DFT results

GFN1-xTB (tight binding) predicts that rhombohedral C in R-3m, no. 166 (relaxed from R-3m polymorph 2) has an energy relative to the R-3m (form 1) phase of 3.25 meV per atom.

PBE predicts that 6R-CaSi$_{2}$ in R-3m, no. 166 (relaxed from R-3m polymorph 2) (remark: doubtful: it includes the strain energy of another functional's geometry) has an energy relative to the R-3m (form 1) phase of -1.02 meV per atom.